Simulation summary

| Compound | Symmetry | System | Method | Remark | Result |
|---|---|---|---|---|---|
| intermediate of the gas-phase ligand exchange Mo(CH2CHCH2)Cp(CO)2 + Al(CH3)3 → Mo(CH2CHCH2)(CH3)(CO)2 + Al(CH3)2Cp | - | total spin 0, having both the existing and the new bonds | ωB97X-D3(BJ) | - | interatomic distance R(Mo-C) for the bond cleaved during the reaction 2.55 Å; MBO of the Mo–C bond that breaks in the reaction 0.61; interatomic distance R(Al-C) for the bond cleaved during the reaction 2.03 Å; MBO of the Al–C bond that breaks in the reaction 0.76; Mo-C bond distance (bond that forms during the reaction) 2.51 Å; Mayer bond order of the Mo–C bond formed in the reaction 0.38 |
| one N atom replacing one O atom in a-InGaZnO4 | - | O site originally coordinated by three Zn (1.92, 1.95, 2.22 Å) and one In (2.09 Å) | DD-PBE0 | a learned potential made the glass; not checked against measurements, and a related check on crystals missed; one site in one model | O-vacancy filling reaction energy vs. ½N2 (q_empty = 0, q_filled = -1, EF at CBM, favorable below zero) 0.41 eV; O-vacancy filling reaction energy vs. ½N2 (q_empty = +2, q_filled = -1, EF at CBM, favorable below zero) -0.80 eV |
| loss of one Br atom from adsorbed SiBr2Cl to the surface, forming SiBrCl* and Br*, on Si-terminated TiSi2 (C54) (111) | - | - | r²SCAN+rVV10//rev-vdW-DF2 | not checked against measurements | reaction energy at infinite separation of the adsorbed species -0.06 eV |
| amorphous Al2O3 with 7.2×10¹⁴ OH/cm² | - | reaction O-H* + BuCN → O-(BuCN·H)* (BuCN = pentanenitrile), surface cell area 1.11 nm² | r²SCAN+rVV10 | one patch of a glass that a learned potential made; the slab has a lower form | dTS(H–N) of the bond formed in the reaction 1.25 Å; dTS(C–O) of the bond formed in the reaction 2.02 Å; dTS(O–H) of the bond cleaved in the reaction 1.22 Å; lower bound on ν_imag of the transition state 559 cm⁻¹; zero-point vibrational energy (ZPVE) correction to the transition-state energy vs separated reactants -0.03 eV |
| Si0.5Ge0.5(100)-(2×1), with one Cl on each dimer atom, after adsorbing 19.6 O per nm² | - | reaction H2O(g) → O(surface) + H2(g), 1.23 nm² cell | rev-vdW-DF2//r²SCAN+rVV10 | r2SCAN+rVV10 missed its lab check on metals; a rebuilt layer, which a real surface needn't reach; one random arrangement of the alloy | cumulative average reaction energy up to this coverage, starting from zero -1.34 eV |
| the reaction C2H5* → CH3* + CH2* on Rh(111) | - | - | harmonic transition-state theory on r²SCAN+rVV10//rev-vdW-DF2 | the same calculation in rev-vdW-DF2 missed its lab check on barriers; the slab's lower magnetic state isn't used | log10 k_fwd (s⁻¹) at 200 °C 3.5; log10 k_fwd (s⁻¹) at 300 °C 5.2; log10 k_fwd (s⁻¹) at 400 °C 6.3; log10 of the site-normalized backward rate constant in s⁻¹ at unit coverages, 300 °C 3.2 |
| hydrogen interstitial defect in a-In-Zn-O, In/Zn = 5/1 | - | 174-atom supercell, sample 4 | r²SCAN + transition-state theory | a learned potential made the glass; the activation energy is too high, to judge by measurements | diffusion activation energy of the defect (charge state +1, 100–400 °C) 1.28 eV; log10 D0 (cm²/s), q = +1, 100–400 °C -1.6 |
| Nb segregated at the Σ9 (221)[1-10] symmetric tilt grain boundary in bcc Mo | - | area per solute atom of 0.89 nm² | DFT (r2SCAN) | this method missed its lab check | segregation energy at the preferred site with respect to the substitutional position in bulk Mo (negative = exothermic) -0.50 eV |
| Ge-doped Si (Fd-3m, 9.2×10²⁰ cm⁻³, 1.85 at.% substitutional Ge) | - | neutral dopants on a regular lattice, r2SCAN cell of the dopant-free crystal, SOC off | DFT (r2SCAN) | not checked against measurements | ΔEV on doping (host-core aligned) 0.012 eV; retained spectral weight at the valence band maximum (VBM) 100 %; Ge-projected weight of the valence-band edge 3.2 %; change in CBM energy due to doping, with the host atom cores as reference 0.005 eV; unfolded spectral weight of the conduction band minimum 100 %; CBM weight on Ge 2.0 % |
| gas-phase reaction Ru(C2H5)Cp(CO)2 → RuHCp(CO)2 + C2H4 | - | - | transition-state theory on ωB97M-V//PBE0-D3(BJ) with Lindemann falloff | this method missed its lab check on main-group rates; a bond opens before this saddle, over an unknown barrier | log10 of the upper limit to the rate constant in s⁻¹ at 300 °C in 100 Pa of N2 -5.0 |
| surface decomposition of CH3CH2CH* to CH3CH2C* + H* on the Si termination of TaSi2(10-12) | - | - | r²SCAN+rVV10//rev-vdW-DF2 | the same calculation in rev-vdW-DF2 missed its lab check | ETS − EIS, with the adsorbed reactant as initial state 0.48 eV |
| amorphous HfO2 with 6.7×10¹⁴ OH/cm² | - | reaction Ru(C6H6)(chd) → Ru(C6H6)* + chd (Ru(C6H6)(chd) = (benzene)(1,3-cyclohexadiene)ruthenium), surface cell area 1.19 nm² | optB88-vdW//r²SCAN+rVV10 | r2SCAN+rVV10 missed its lab check on barriers; a higher saddle may lie on the way; a lower path may exist; a structure isn't fully relaxed; crowded by its periodic images; one patch of a glass that a learned potential made; the saddle covers only part of the step; the saddle may be that of another motion | ETS − EIS, with the adsorbed state as initial state (IS) 2.67 eV; saddle-point energy relative to the isolated reactants 1.33 eV |
| Si-O scission by HO2⁻(aq) (no O-O scission in the anion, SiO2 modeled as the cluster Si(OSiH3)2(OH)-OSiH3) | - | 3 added explicit waters, c(etchant) = 1 mol/L, along the associative path | PBE0-D3(BJ)/SMD//B3LYP-D4 | this method missed its lab check | Δ‡G at 25 °C (greatest increase from the reactants or any preceding local minimum) 68.6 kJ mol⁻¹; log10 of the Eyring rate constant per bond (s⁻¹) at 25 °C and 1 M etchant 0.8 |
| rhombohedral LaAlO3 | - | oxygen–lanthanum divacancy, lowest-energy structure taken separately for each charge | hybrid DFT (HSE06) | rough, as the host's stress is far from linear; the supercell may bias an open shell's anisotropy; it may have changed its form; a charge isn't stable at this strain; not checked against measurements | change in defect formation energy at +1% strain under uniaxial stress along [100] for charge state 0, most favorable orientation 15 meV |
| clean (-111)-oriented monoclinic ZrO2 surface | - | Si atom (in C3H9Si; bonded to 3 C, and to O of the surface) of reacted SiMe3Cl (split into C3H9Si (on O) and Cl (on Zr)), coverage = 0.75/nm2 | HSE06 ΔSCF on r²SCAN+rVV10 geometries | not checked against measurements; other products may be lower | Si 2p3/2 core-level shift with respect to Si bound to 3 C and Cl in gaseous trimethylchlorosilane -1.02 eV |
| gaseous SrF2 | - | name: strontium difluoride | PBE0-D3(BJ)//ωB97X-D3(BJ) | not checked against measurements | vertical ionization potential 10.88 eV; adiabatic ionization energy (AIE) 10.24 eV; vertical electron affinity 0.74 eV; electron affinity E(optimized neutral) − E(optimized anion) 0.79 eV; vertical detachment energy of the anion 0.93 eV |
| rutile TiO2 with 2 Sc_Ti and 1 V_O per 8-f.u. cell | - | most stable configuration found, (110)-oriented film, -2% in-plane biaxial strain, Imm2 symmetry, axes of the ideal rutile cell (a ≤ b) | DFT (LDA) | not checked against measurements; for one orientation of the dopants | lattice constant a 4.604 Å; lattice parameter b 4.604 Å; cell parameter along the c axis 2.964 Å; volume per formula unit 31.26 Å^3; largest deviation of α, β or γ from 90° 5.6 degrees |
| HfZrO4 | Pc | C on O's site next to interstitial H, polar orthorhombic phase, Hf and Zr in alternate (001) planes, charge -1, at a 4-fold site of O, C1 symmetry, local vibrational mode: the highest of 3, mainly a stretch of C-H | RPBE at r²SCAN's lattice | - | ω_harm 2890 cm⁻¹ |
| a-InGaZnO (In:Ga:Zn = 1:3:2) | - | Ga atom (bonded to 4 O; 3.71 Å from the defect) at an O vacancy holding two H (charge +2; as one H on metal and a hydroxyl; the missing O was bonded to 1 Ga and 3 Zn; nearest metals Ga at 1.7 Å, Zn at 2.1 Å, Zn at 2.2 Å, Zn at 2.7 Å and Ga at 3.0 Å) | HSE06 on r²SCAN geometries | such values missed their lab check; a learned potential made the glass; includes a lasting rearrangement of the glass | ⁷¹Ga quadrupole coupling C_Q (eQV_zz/h) 21.0 MHz |
| HfO2/SiO2 on Si(001) (model 2) | - | O atom (bonded to 1 Si at 1.60 Å and 1 Hf at 1.94 Å with an angle of 104°; 0.5 Å into the amorphous SiO2 from the SiO2/HfO2 interface nearest the channel's upper face) in a stack | r²SCAN ΔSCF on HSE06 geometries | atoms' shifts narrowly missed their lab check; one small model of the interface | O 1s core-level shift (CLS) from the average BE inside the amorphous SiO2 covering the channel's upper face -1.27 eV |
| gas-phase dissociative electron attachment e⁻ + Ru(CO)(CNMe) → Ru(CNMe)⁻ + CO | - | CNMe: methyl isocyanide | PBE0-D3(BJ)//ωB97X-D3(BJ) | not checked against measurements; a ground state's spin is unsure | thermochemical reaction threshold ΔE(0 K) 1.26 eV |
| YPdSn | Pnma | crystal structure from r2SCAN, cell edges b, a, c in order of increasing length | hybrid DFT (HSE06) | - | ballistic-limit conductance per cross-sectional area, current crossing the (111) plane 0.420 ×10¹⁵ S/m² |
| (101)-oriented α-cristobalite SiO2 with a single-silanol surface concentration of 4.9 × 10¹⁴ cm⁻² | - | reacted Nb(NtBu)(NEt2)3 (turned into C16H41N4Nb (with H2 from the slab, on O)), coverage = 0.61/nm2 | r²SCAN on r²SCAN+rVV10 geometries | other products may be lower | adsorbate-induced vacuum level shift relative to the adsorbate-free surface -1.30 eV |
| amorphous In2O3 (a-In2O3) | - | O atom (bonded to 4 In; 2.96 Å from the defect) at interstitial H (charge +1; as a hydroxyl; nearest metals In at 2.4 Å, In at 2.4 Å, In at 2.8 Å, In at 2.9 Å and In at 3.3 Å) | LAK on r²SCAN geometries | such values missed their lab check; a learned potential made the glass | ¹⁷O C_Q 4.07 MHz |